crystal, space group, system, functional, remark, result
Ba₄PbSn₅O₁₅, P4/mmm, -, MACE-MPA-0 (machine-learned potential), -, C44 80.34 GPa; Poisson's ratio (Voigt–Reuss–Hill average) 0.248; longitudinal wave speed cL in a polycrystal 5.789 km/s; polycrystalline transverse sound velocity 3.353 km/s; Debye temperature from elastic constants 454.1 K
VFeCoGe, F-43m, -1.5% uniaxial strain along [111], PET-OMat-S (machine-learned potential), -, E(ε) − E(0) 2.286 meV/atom; axial stress under uniaxial loading (tensile positive) -4.102 GPa
CaMgB₈, Pmn2₁, -, PET-OMat-S (machine-learned potential), without LO-TO splitting, maximum zone-center phonon frequency (no LO-TO splitting) 1091 cm^-1
NbSSe, -, free-standing 2D crystal, PW91, -, electronic density of states near the Fermi level (within about 0.2 eV) 0.946 states/eV per atom
NaLiFe₂P₂, P4mm, -, DFT-PBEsol, -, V/N 14.7 Å^3/atom
CuAu-ordered GaAlN2, P-4m2, -, PET-OMat-S (machine-learned potential), without LO-TO splitting, maximum zone-center phonon frequency (no LO-TO splitting) 672 cm^-1
Ti₆IrCu, Pm3̄, -, MACE-MPA-0 (machine-learned potential), -, bulk modulus 154 GPa
NaAlTe2, I4/mcm, -, PET-OMAD-S+D3(BJ) (machine-learned potential), -, C44 15.88 GPa; Poisson's ratio (Voigt–Reuss–Hill average) 0.299
Si₄GeSn₃, Cm, +2% axial strain in the [100] direction, DFT-r2SCAN, -, electronic density of states near the Fermi level (within about 0.2 eV) 0.016 states/eV per atom; E(ε) − E(0) 3.463 meV/atom; axial stress under uniaxial loading (tensile positive) 2.198 GPa
SnBr2, Pnma, -2.4% biaxial strain in the (001) plane, rev-vdW-DF2, -, average electron effective mass 0.54 m_0
orthorhombic tritantalum pentanitride, -, (001)-plane biaxial strain: -2.4%, CHGNet 0.3.0+D3(BJ) (machine-learned potential), -, E(ε) − E(0) 17.07 meV/atom; mean biaxial stress (tension positive) -8.803 GPa
SrSnTi₂O₆, Amm2, -, DFT-r2SCAN, -, calculated band gap Eg 1.98 eV